{"formula": "L12 AuCu3", "case": "substitutional Co impurity at the Cu site (Co_Cu), 1-in-24 replacement", "xc": "HSE06", "substitution energy [eV]": 0.04}
{"formula": "Cu2ZnSnS4", "sg": "Pmn21", "case": "Ta substituting for Sn, 1 in 4", "xc": "r2SCAN", "lattice constant a [Å]": 7.628, "lattice constant b [Å]": 6.573, "lattice constant c [Å]": 6.290, "mean distance from the doped site to its 4 nearest neighbours [Å]": 2.349, "change in volume per atom [%]": -0.582}
{"formula": "Sr3Zn11", "sg": "Immm", "case": "Ta substituting for Sr (17-fold site), 16.7% Ta", "xc": "HSE06", "density of states within about 0.4 eV of the Fermi level [states/eV per atom]": 0.327}
{"formula": "Sr3NbTi2O9", "sg": "P-3m1, #164", "xc": "HISS", "density of states within about 0.4 eV of the Fermi level [states/eV per atom]": 0.165}
{"formula": "selenium", "sg": "Pm-3m, #221", "xc": "HSE06", "density of states within about 0.2 eV of the Fermi level [states/eV per atom]": 0.443, "mean Fermi velocity [10⁵ m/s]": 17.75}
{"formula": "RbKCaH4", "sg": "I4mm", "case": "(100) surface, 8.8 Å film", "xc": "r2SCAN", "ionization potential [eV]": 4.20}
{"formula": "AgPtAu2Al4", "sg": "P21, #4", "xc": "MS1", "remark": "doubtful: it includes the strain energy of another functional's geometry", "energy of mixing from AgAuAl2 and PtAuAl2 in the P-1 structure [meV/atom]": -8.505}
{"formula": "Be4CdTe5", "sg": "I-4m2, #119", "xc": "r2SCAN+SOC", "remark": "doubtful: it includes the strain energy of another functional's geometry", "formation energy [eV/atom]": -0.44}
{"formula": "Hf2PtS3Se3", "sg": "Cm, #8", "case": "nanosheet, layer number N = 1", "xc": "rVV10", "cleavage energy [J/m2]": 0.42}
{"formula": "cubic pyrochlore calcium pyroniobate", "case": "substitutional Ru impurity at the Ca site (Ru_Ca), 1-in-8 replacement", "xc": "r2SCAN", "remark": "doubtful", "computed widest gap near the Fermi level [eV]": 0.756, "lab value": "undoped Ca2Nb2O7 (phase not stated): band gap = 4.3 eV (powder)"}
{"formula": "Sn2PtS2Se4", "sg": "P3m1", "xc": "r2SCAN+rVV10", "computed widest gap near the Fermi level [eV]": 0.367, "computed gap between filled and empty levels [eV]": 0.367}
{"formula": "Mg12PtIn3", "sg": "P4/mmm, #123", "xc": "r2SCAN", "lattice constant a [Å]": 4.382, "lattice constant c [Å]": 17.45}
{"formula": "CsAc2F7", "sg": "Cmmm, #65", "case": "(100) surface, d_slab = 15.5 Å", "xc": "HSE06", "computed band gap [eV]": 7.44}
{"formula": "Ir6Al2B", "case": "(111)-cut slab, slab thickness of about 9 Å, surface indexed in the ordered cell", "xc": "HSE06", "computed band gap [eV]": 0.00}
{"formula": "ZrNi12", "sg": "I4/mmm", "case": "neutral Zr-on-Ni antisite (10-fold site), 26-atom cell", "xc": "r2SCAN", "density of states within about 0.4 eV of the Fermi level [states/eV per atom]": 1.127, "spin polarisation near the Fermi level [%]": -52.81, "net spin moment of the cell [μB]": 8.948, "largest spin moment on one atom [μB]": 0.675}
{"formula": "rock-salt TiN", "sg": "Fm-3m", "case": "Na substituting for Ti, 1 in 27", "xc": "r2SCAN", "lattice constant a [Å]": 4.245, "mean distance from the doped site to its 6 nearest neighbours [Å]": 2.210, "change in volume per atom [%]": 0.370}
{"formula": "SrCuGa2Al", "sg": "I-4m2, #119", "case": "(100) surface, d_slab = 8.4 Å", "xc": "PBEsol", "surface energy [J/m2]": 1.10}
{"formula": "Ag6Cu5Al", "sg": "Amm2, #38", "case": "neutral Cu vacancy (V_Cu) (next to 4 Ag and 8 Cu), 36-atom simulation cell, with respect to the elemental phases", "xc": "r2SCAN", "formation energy [eV]": 0.64}
{"formula": "Pt3In2", "sg": "P63/mmc, #194", "case": "substitutional Y impurity at the Pt site (Y_Pt), 1-in-24 replacement", "xc": "BEEF-vdW", "density of states within about 0.4 eV of the Fermi level [states/eV per atom]": 0.285}
{"formula": "IrBiO4", "sg": "P21/c, #14", "case": "(001) surface, d_slab = 7.3 Å", "xc": "r2SCAN", "surface energy [J/m2]": 0.85}
{"formula": "In6GaP7", "sg": "P1, #1", "xc": "r2SCAN+D3(BJ)-ATM", "computed widest gap near the Fermi level [eV]": 1.161, "computed gap between filled and empty levels [eV]": 1.161}
{"formula": "BaPd2InGe", "sg": "P4/nmm, #129", "case": "(100) surface, d_slab = 4.5 Å", "xc": "HSE06", "computed band gap [eV]": 0.00}
{"formula": "CaLaAgSe3", "sg": "Cmcm, #63", "case": "neutral La vacancy (V_La), 36-site supercell", "xc": "PBEsol", "remark": "doubtful: the cell's symmetry or starting geometry may have kept it from a lower structure", "computed widest gap near the Fermi level [eV]": 1.413, "computed gap between filled and empty levels [eV]": 0.000}
{"formula": "Ca3Au2Ga7", "sg": "C2/m, #12", "case": "neutral H in an interstitial position (H_i), 36-site supercell", "xc": "HSE12s", "density of states within about 0.4 eV of the Fermi level [states/eV per atom]": 0.286}